## HfZr<sub>2</sub>Se<sub>2</sub>Te<sub>4</sub> in #8, 2D sheet, N = 2 layers
rVV10 results
DOS near E<sub>F</sub> (about ±0.2 eV): 0.235 states/eV per atom

## InSnBi, (100) film, about 9 Å thick, with Hg for the outermost In
vdW-DF results
DOS near E<sub>F</sub> (about ±0.2 eV): 0.438 states/eV per atom

## (100) Y<sub>2</sub>ScAu surface in #44, 7.1 Å slab
SCAN+rVV10 results
DOS near E<sub>F</sub> (about ±0.2 eV): 1.044 states/eV per atom

## kotulskite (PdTe) in P63/mmc, (10-10) surface, 7.2 Å film
DFT (r2SCAN) results
DOS near E<sub>F</sub> (about ±0.2 eV): 0.498 states/eV per atom

## (100) Sc<sub>2</sub>Ti<sub>2</sub>Sn<sub>2</sub>O surface in #139, 10.3 Å slab
HISS results
DOS near E<sub>F</sub> (about ±0.2 eV): 0.596 states/eV per atom

## (100) ZrTaCoSi<sub>2</sub> surface in #119, 3.8 Å slab
DFT (r2SCAN) results
DOS near E<sub>F</sub> (about ±0.2 eV): 0.653 states/eV per atom
spin polarization near the Fermi level: -11.91 %
largest on-site spin moment: 1.256 Bohr magnetons

## Sr<sub>4</sub>Cu<sub>2</sub>Al<sub>3</sub> in #12
DFT-PBEsol results
DOS near E<sub>F</sub> (about ±0.2 eV): 0.672 states/eV per atom
VRH shear modulus G: 17.81 GPa
VRH Young's modulus: 44.95 GPa
Poisson's ratio (Voigt–Reuss–Hill average): 0.262
v<sub>L</sub> (polycrystal): 3.818 km/s
isotropic aggregate V<sub>S</sub>: 2.169 km/s

## (11-20) Mg<sub>3</sub>Hf<sub>2</sub> surface in #166, 6.3 Å slab
DFT (r2SCAN) results
DOS near E<sub>F</sub> (about ±0.2 eV): 0.686 states/eV per atom

## (001) TiVGe surface in #139, 20.8 Å slab
hybrid DFT (HSE06) results
DOS near E<sub>F</sub> (about ±0.2 eV): 0.388 states/eV per atom

## (100) La<sub>2</sub>NTe surface in #129, 9.4 Å slab
rMS-RPBEl results
DOS near E<sub>F</sub> (about ±0.2 eV): 0.642 states/eV per atom

## Mg6Rh2Pd in P-3m1, (0001) surface, 16.9 Å film
DFT (r2SCAN) results
DOS near E<sub>F</sub> (about ±0.2 eV): 0.300 states/eV per atom

## Ta4Mo5 in I4/mmm, (110) surface, 20.3 Å film
MS0 results
DOS near E<sub>F</sub> (about ±0.2 eV): 0.674 states/eV per atom

## Mg2PdSn2 in I41/amd, (001) surface, 14.7 Å film
r2SCAN+D3(BJ)-ATM results
DOS near E<sub>F</sub> (about ±0.2 eV): 0.373 states/eV per atom

## Ni<sub>2</sub>CuAl<sub>2</sub> in #160
DFT (LDA) results
DOS near E<sub>F</sub> (about ±0.2 eV): 0.476 states/eV per atom

## (11-20) TiAuAl surface in #194, 4.4 Å slab
DFT (r2SCAN) results
DOS near E<sub>F</sub> (about ±0.2 eV): 1.129 states/eV per atom

## (001) Sc<sub>5</sub>Bi<sub>4</sub>Se surface in #139, 14.6 Å slab
DFT (r2SCAN) results
DOS near E<sub>F</sub> (about ±0.2 eV): 0.265 states/eV per atom

## Ca<sub>2</sub>Bi<sub>3</sub> in #12
DFT (LDA) results
DOS near E<sub>F</sub> (about ±0.2 eV): 0.479 states/eV per atom

## AuNiBi2 in P-3m1, (10-10) surface, 3.8 Å film
hybrid DFT (HSE06) results
DOS near E<sub>F</sub> (about ±0.2 eV): 0.163 states/eV per atom

## Fe6Co in R-3m, (0001) surface, 11.3 Å film
HISS results
remark: doubtful: the cells may be in different spin or electronic states, so their differences needn't come from the stated change
DOS near E<sub>F</sub> (about ±0.2 eV): 0.190 states/eV per atom
spin polarization near the Fermi level: 21.93 %
largest on-site spin moment: 3.265 Bohr magnetons

## ZrAuIn, (10-10) slab, thickness: approx. 12 Å, indexing: ordered cell, substitution: Pd for outermost Au
DFT-PBEsol results
DOS near E<sub>F</sub> (about ±0.2 eV): 0.813 states/eV per atom

## MgY<sub>2</sub>Se<sub>3</sub> in #139
DFT-PBEsol results
DOS near E<sub>F</sub> (about ±0.2 eV): 0.306 states/eV per atom
VRH shear modulus G: 44.86 GPa
VRH Young's modulus: 112.9 GPa
C<sub>11</sub>: 141.6 GPa
C<sub>12</sub>: 73.76 GPa
C<sub>13</sub>: 30.15 GPa

## (001) MnIr<sub>2</sub>Ni<sub>6</sub> surface in #2, 5.4 Å slab
DFT (r2SCAN) results
remark: not the ground state
DOS near E<sub>F</sub> (about ±0.2 eV): 0.820 states/eV per atom
spin polarization near the Fermi level: -28.55 %
largest on-site spin moment: 3.505 Bohr magnetons

## ScAu<sub>3</sub> in #59
LDA (VWN) results
DOS near E<sub>F</sub> (about ±0.2 eV): 0.412 states/eV per atom

## MgSc<sub>5</sub>Ir<sub>4</sub> in #123
r2SCAN+SOC results
DOS near E<sub>F</sub> (about ±0.2 eV): 0.307 states/eV per atom

## ScAuAg in I4mm, (110) surface, 5.0 Å film
r2SCAN+SOC results
DOS near E<sub>F</sub> (about ±0.2 eV): 0.789 states/eV per atom

## Mn2AuN(11-20) surface in R-3m, #166, 7.2 Å thick
hybrid DFT (HSE06) results
DOS near E<sub>F</sub> (about ±0.2 eV): 0.284 states/eV per atom
spin polarization near the Fermi level: -2.81 %
largest on-site spin moment: 3.548 Bohr magnetons

## Ta<sub>2</sub>Pt<sub>4</sub>Ni<sub>3</sub>, (001) slab, around 8 Å in thickness, indices relative to the ordered structure's axes
LDA (VWN) results
DOS near E<sub>F</sub> (about ±0.2 eV): 0.976 states/eV per atom

## (001) Mg<sub>2</sub>YPd surface in #63, 12.4 Å slab
DFT (r2SCAN) results
DOS near E<sub>F</sub> (about ±0.2 eV): 0.463 states/eV per atom

## Au3Al2 in R-3m
OFR2 results
DOS near E<sub>F</sub> (about ±0.2 eV): 0.322 states/eV per atom

## (10-10) Mg<sub>2</sub>MnPd<sub>3</sub> surface in #164, 3.8 Å slab
DFT (r2SCAN) results
remark: not the ground state; doubtful
DOS near E<sub>F</sub> (about ±0.2 eV): 0.376 states/eV per atom

## Hf4Zr3Ti in Pmn21, (110) surface, 10.6 Å film
r2SCAN+SOC results
DOS near E<sub>F</sub> (about ±0.2 eV): 1.283 states/eV per atom

## (100) NiBi surface in #63, 3.7 Å slab
MS-PBEl results
remark: doubtful
DOS near E<sub>F</sub> (about ±0.2 eV): 0.666 states/eV per atom